Calculated properties

With mBJ, we obtain for neutral V_Sb in CrSbSe (P2₁3) (24 atoms per supercell) a net spin moment of the cell of 25 μB and a largest spin moment on one atom of 3.318 μB.
Calculations on Ba_Cs in CsTe (Pbam) (6.25% Ba-doped) with r2SCAN yield a net spin moment of the cell of 1 μB and a largest spin moment on one atom of 0.160 μB.
Calculations on Pb substituting for Cu in Cu2CrGaO4 (C2/m) (1 in 8) with EV93 (remark: doubtful) yield a net spin moment of the cell of 0.000 μB and a largest spin moment on one atom of 2.775 μB.
With rVV10, we obtain for W_Hg in cinnabar (HgS) (P3₂21) (1 out of 12) a net spin moment of the cell of 2.074 μB and a largest spin moment on one atom of 1.103 μB.
With r2SCAN, we obtain for Se_I in CaI₂ (R3̄m) (1 out of 24) a net spin moment of the cell of 1 μB.
Calculations on Au substituting for Co (next to 4 Co, 4 Pd and 4 Pt) in Co5Pt3Pd2 (P4/mmm) (10% Au) with r2SCAN yield a net spin moment of the cell of 22.27 μB.
Calculations on Mn_Bi in La₂BiSbTe₂ (P4̄m2) (1 out of 4) with PBEsol (remark: doubtful: the moment doesn't fit the electron count, so bands are partly filled on this k-mesh) yield a net spin moment of the cell of 4.297 μB and a largest spin moment on one atom of 4.072 μB.
With r2SCAN, we obtain for neutral V_Pd in PdZnF₄ (I4̄) (24 atoms per supercell) (remark: doubtful) a net spin moment of the cell of 2 μB.
Calculations on Co substituting for Al in AlN (F-43m) (12.5% Co) with HSE06 yield a net spin moment of the cell of 4 μB and a largest spin moment on one atom of 2.900 μB.
With PBEsol+D3(BJ), we obtain for O_P (site 1 of 2) in Al₂PN (Cm) (1 out of 9) (remark: doubtful: the moment doesn't fit the electron count, so bands are partly filled on this k-mesh) a net spin moment of the cell of 0.780 μB and a largest spin moment on one atom of 0.041 μB.
Calculations on W substituting for Cu in 2H-YCuO2 (P63/mmc) (1 in 8) with r2SCAN yield a net spin moment of the cell of 1 μB.
With HSEsol, we obtain for neutral Br_Bi in PrBi₂O₄Br (P4/mmm) (32 atoms per supercell) a net spin moment of the cell of 4 μB and a largest spin moment on one atom of 1.110 μB.
With r2SCAN+rVV10, we obtain for Br_S (site 1 of 2) in Cs₂Ni₃S₄ (P6₃/mmc) (1 out of 16) a net spin moment of the cell of 1 μB and a largest spin moment on one atom of 0.262 μB.
Calculations on Ta_Ni in ilmenite-type NiTiO₃ (1 out of 8) with rVV10+U (remark: not the ground state) yield a net spin moment of the cell of 11 μB and a largest spin moment on one atom of 1.805 μB.
Calculations on Cl substituting for O (next to 4 Gd) in Gd2Sn2O7 (Fd-3m) (1 in 28) with PBEsol (remark: doubtful) yield a net spin moment of the cell of 55.11 μB and a largest spin moment on one atom of 6.796 μB.
With BEEF-vdW, we obtain for neutral Cr_La in LaCrF₆ (Fm3̄m) (32 atoms per supercell) a net spin moment of the cell of 15 μB and a largest spin moment on one atom of 2.874 μB.